{"compound": "CO adsorbed on Mo(110) precovered with 10.7 CO per nm²", "system": "1.12 nm² cell", "method": "r2SCAN+rVV10//rev-vdW-DF2", "remark": "the same calculation in rev-vdW-DF2 missed its lab check on clean surfaces", "chemisorption or physisorption energy (negative if bound) [eV]": -1.12, "weakening of adsorption relative to the clean surface (positive if weaker) [eV]": 1.04}
{"compound": "amorphous InGaZnO4 (a-InGaZnO4)", "system": "O atom (bonded to 1 In and 2 Ga; 3.01 Å from the defect) at an O vacancy (charge +2; the missing O was bonded to 3 In and 1 Ga; nearest metals In at 2.2 Å, Ga at 2.2 Å, In at 2.4 Å, In at 2.9 Å and Zn at 3.5 Å)", "method": "LAK on r2SCAN geometries", "remark": "such values missed their lab check; a learned potential made the glass", "¹⁷O NMR quadrupolar coupling parameter C_Q [MHz]": 4.81}